Computed values

orthorhombic NbNi₄In in Cmcm, #63 was studied in r2SCAN meta-GGA, where its average volume per atom equals 14 Å³ per atom. tetragonal ScGeTaO₆ in P4₂nm, #102 was studied in r2SCAN meta-GGA, where its average volume per atom equals 11 Å³ per atom. tetragonal La₂NiRh₄As₃ in P-4m2, #115 was studied in r2SCAN meta-GGA, where its on-site magnetic moment m_Ni equals 0.67 μB. Within r2SCAN meta-GGA, tetragonal Nb₂VSn in P4₂/mmc, #131 is found to have a calculated E_gap with SO coupling of 0.00 eV. La4RhSe3 in Cmmm was studied in r2SCAN+rVV10, where its number of 4p electrons per selenium atom in filled states equals 4.5 and its mean energy of the filled selenium 4p states measured from the Fermi level equals -4.11 eV. orthorhombic Pd₃PtGe₂ in Ibam, #72 was studied in r2SCAN meta-GGA, where its σ_abs/V for a small spherical nanoparticle in water at λ = 400–700 nm equals 15 μm²/μm³ and its σ_abs/V for a small spherical nanoparticle in water at λ = 700–1350 nm equals 3.8 μm²/μm³. monoclinic Y₃RuGa₃ in C2/m, #12 was studied in r2SCAN meta-GGA, where its average interband ε₂ between 800 and 2500 nm equals 33. orthorhombic Pd₈Zn₂Si in Immm, #71 was studied in r2SCAN meta-GGA, where its average Bader charge of Pd equals -0.28 e, its average Bader charge of Zn equals 0.53 e and its average Bader charge of Si equals 1.15 e.